Calculated properties

1. Ta5Nb2MoC8 (C2/m), W substituting for Nb, 1 in 4: DFT (PBEsol) substitutional energy 1.58 eV